Simulation summary

DFT (PBEsol) predicts that MnCoFe₆Pd₂Ni₂ in Pm, no. 6 (remark: doubtful) has an average distance from Fe to its 12 nearest neighbors of 2.543 Å.

DFT (PBEsol) predicts that PdFe₆ in C2/m, no. 12 has an average distance from Fe to its 12 nearest neighbors of 2.588 Å.

DFT (PBEsol) predicts that MnFeAu4Ag12 in P-1 has an average distance from Fe to its 12 nearest neighbors of 2.819 Å.

DFT (PBEsol) predicts that Ni3Fe3Cu2 in Cmmm has an average distance from Fe to its 12 nearest neighbors of 2.495 Å.